GW (G₀W₀@r2SCAN) predicts that cubic AlF$_3$ has a calculated least direct gap of 14.24 eV, a quasiparticle weight at valence top of 0.85 and a quasiparticle weight at conduction bottom of 0.91. Experimentally, AlF3 (R-3c) has a band gap of 11.0 eV (approximate value).
HSE06 predicts that α-LiNH$_2$ (I$\bar{4}$, No. 82) has a calculated least direct gap of 5.07 eV and a calculated band gap with spin-orbit coupling of 4.88 eV.
HSE06 predicts that Rb2HfS3 (Cmcm) has a calculated least direct gap of 2.83 eV, a calculated band gap with spin-orbit coupling of 2.83 eV and a calculated least direct gap with spin-orbit coupling of 2.83 eV.
r2SCAN+U gives BaNiReO$_6$ (C2, No. 5) a calculated least direct gap of 1.36 eV and a calculated band gap with spin-orbit coupling of 1.19 eV.
HSE06 gives C4H12N14O2 (P21/c) a calculated least direct gap of 4.62 eV and a calculated band gap with spin-orbit coupling of 4.44 eV.
HSE06 gives SrCaCoF7 (Pnma) a calculated least direct gap of 4.34 eV.
HSE06 gives TlSnBr$_3$ (R3c, No. 161) a calculated least direct gap of 3.58 eV, a calculated band gap with spin-orbit coupling of 3.19 eV and a calculated least direct gap with spin-orbit coupling of 3.31 eV.
HSE06 gives KCoIrSe$_3$ (P2$_1$/m, No. 11) a calculated least direct gap of 2.00 eV and a calculated band gap with spin-orbit coupling of 1.87 eV.
HSE06 gives C$_6$H$_{16}$I$_2$N$_2$Pt (C2/c, No. 15) a calculated least direct gap of 3.52 eV, a calculated band gap with spin-orbit coupling of 3.36 eV and a calculated least direct gap with spin-orbit coupling of 3.42 eV.
HSE06 gives Ta$_2$VSe$_6$ (C2/m, No. 12) a calculated least direct gap of 0.40 eV.
HSE06 gives MgTiWO$_6$ (P$\bar{3}$1c, No. 163) a calculated least direct gap of 4.51 eV, a calculated band gap with spin-orbit coupling of 4.37 eV and a calculated least direct gap with spin-orbit coupling of 4.41 eV.
HSE06 gives SrCaSn (P4/nmm, No. 129) a calculated least direct gap of 0.98 eV, a calculated band gap with spin-orbit coupling of 0.49 eV and a calculated least direct gap with spin-orbit coupling of 0.86 eV.
r2SCAN+rVV10 gives C$_6$H$_4$Cl$_2$N$_2$O$_2$ (P2$_1$/c, No. 14) a calculated least direct gap of 1.83 eV.
r2SCAN+rVV10 gives Cs$_2$KTlBi$_2$ (Ibam, No. 72) a calculated least direct gap of 0.46 eV and a calculated band gap with spin-orbit coupling of 0.00 eV.
HSE06 predicts that NaZnPSe$_4$ (I$\bar{4}$, No. 82) has a calculated least direct gap of 3.11 eV and a calculated band gap with spin-orbit coupling of 2.91 eV.
HSE06 predicts that Rb$_5$AgAs$_2$ (P6$_3$/mmc, No. 194) has a calculated least direct gap of 0.93 eV and a calculated band gap with spin-orbit coupling of 0.72 eV.